Computed values

We ran DFT-r2SCAN on La₁₂Co₆Sb (Im3̄) and found that its net spin magnetic moment including spin–orbit interaction is 0.70 μB per formula unit.